Calculated properties

Task: estimate the HSE06 result for Ac3S8Tl3U in R-3m, rhombohedral.
Answer: computed least direct gap 2.64 eV

Q: What does r²SCAN+U+rVV10 give for Cl5K2MoO in Pnma, orthorhombic?
A: The elastic constant (C11) is 32.1 GPa, the elastic constant (C12) is 14.6 GPa, the elastic constant (C13) is 8.8 GPa, the elastic constant (C22) is 34.0 GPa, the elastic constant (C23) is 15.5 GPa and the elastic constant (C33) is 27.4 GPa.

Task: estimate the r2SCAN result for Sc3PdC4 in Immm.
Answer: reflectance (450 nm) 34 %, reflectance (550 nm) 45 %, reflectance (633 nm) 47 % and reflectance (650 nm) 47 %

Task: estimate the r2SCAN result for Ba4IrAg2 in C2/m.
Answer: nearest neighbours (Ag–Ag) 2.87 Å and nearest neighbours (Ba–Ir) 3.00 Å

Q: What does r2SCAN give for In3RhZr12 in P4/mmm, tetragonal?
A: The mean Bader charge (Zr) is 0.56 e, the mean Bader charge (Rh) is -2.24 e and the mean Bader charge (In) is -1.48 e.

Q: What does r2SCAN give for AsRu6V5 in Immm, orthorhombic?
A: The log moment slope with log volume is 5.06 and the hydrostatic bulk modulus is 253 GPa.

Q: What does r²SCAN+U+rVV10 give for Cs2Mn2Cl7 in Cmmm?
A: The nearest neighbours (Mn–Cl) is 2.30 Å and the nearest neighbours (Cs–Cl) is 3.72 Å.

Q: What does r2SCAN give for Nb2Ta8Zr in C2/m, monoclinic?
A: The elastic constant (C46) is -0.7 GPa.